DFT results

With rev-vdW-DF2, we obtain for Sc$_{2}$Se$_{3}$ (P$\bar{3}$m1) a heat of formation of -1.74 eV per atom.
Calculations on Sr$_{2}$Sn$_{4}$TeS$_{5}$ (C2) with SOGGA (remark: doubtful: it includes the strain energy of another functional's geometry) yield a heat of formation of -0.90 eV per atom.